DFT results

crystal	system	theory	remark	⁷¹Ga quadrupolar coupling constant C_Q [MHz]	η_Q
amorphous-phase InGaZnO₄	Ga atom (bonded to 4 O; 2.58 Å from the defect) at an O vacancy holding two H (charge +2; as one H on metal and a hydroxyl; the missing O was bonded to 2 In, 1 Ga and 1 Zn; nearest metals In at 2.0 Å, Zn at 2.1 Å, Ga at 2.3 Å, In at 2.8 Å and Zn at 3.2 Å)	r²SCAN	such values missed their lab check; a learned potential made the glass; the sign means little, as η is near 1	-19.0	0.97